Computed values

When FeBrF<sub>2</sub> (Immm, no. 71) is calculated with r2SCAN+U, the largest atomic magnetic moment is 3.96 μ_B, the spontaneous magnetization is 0.00 T and the ferromagnetic stabilization energy relative to the lowest competing magnetic order is -66 meV per magnetic atom.

In experiments on Mg7Si2O14H6 (P63), the formation enthalpy is -6935 kJ/mol, or -2.478 eV/atom (phase A, 298 K, drop-solution calorimetry). We ran r2SCAN on phase A (Mg<sub>7</sub>Si<sub>2</sub>O<sub>14</sub>H<sub>6</sub>) and found that its ΔE<sub>f</sub> is -2.46 eV per atom.

When Li2CePb3 (P-3m1) is calculated with PBE, the net magnetic moment μ is 0.00 Bohr magnetons per atom.

We ran HSE06 on ScBeMgF<sub>7</sub> (R3, no. 146) and found that its ΔE<sub>f</sub> is -3.75 eV per atom.

When Li13Cr5O18 (Fdd2) (metal: Li, role: cathode, start: crystal) is calculated with r2SCAN+U+rVV10 (remark: the crystal is unstable), the V<sub>avg</sub> (vs. Li, lower cutoff 1.5 V) is 2.50 V.

When wurtzite CdS is calculated with DD-r2SCANH with spin-orbit coupling, the smallest vertical gap relative to the band gap E<sub>g</sub>, both from DD-r2SCANH is 0.00 eV.

We ran r2SCAN+U on Mn<sub>2</sub>S<sub>3</sub>O<sub>12</sub> (P2<sub>1</sub>/c, no. 14) and found that its bulk modulus B is 58 GPa.

We ran r2SCAN on Pb<sub>5</sub>Tl<sub>2</sub>Rh<sub>3</sub>Cs<sub>2</sub> (P-62m, no. 189) and found that its crystal density is 9.53 g/cc, its formation energy with respect to competing phases is 29 meV per atom, its cohesive energy per atom is 3.17 eV per atom and its N(E<sub>F</sub>) is 0.34 per eV per atom.

We ran PBE on NiGdSi<sub>3</sub> (Cmmm, no. 65) and found that its V/N is 16.6 Å^3/atom.

When CuCr2VO6 (R3) is calculated with r2SCAN, the ferromagnetic stabilization energy relative to the lowest competing magnetic order is 15 meV per magnetic atom.

We ran PBE on TiMnK<sub>2</sub>S<sub>4</sub> (C2, no. 5) and found that its V/N is 28.3 Å^3/atom.

We ran r2SCAN on full-Heusler Co<sub>2</sub>ScSi and found that its largest atomic magnetic moment is 1.04 μ_B, its spontaneous magnetization is 0.00 T, its absolute spin polarisation at the Fermi level is 0.0 % and its ferromagnetic stabilization energy relative to the lowest competing magnetic order is -9.6 meV per magnetic atom.